Simulation summary

We ran r2SCAN + Boltzmann transport on L21 AlTiCu2 (remark: this method missed its lab check) and found that its resistivity due to electron-phonon scattering at 295 K is 15.5 μΩ·cm, its resistivity due to electron-phonon scattering at 373 K is 19.9 μΩ·cm and its resistivity due to electron-phonon scattering at 673 K is 36.6 μΩ·cm.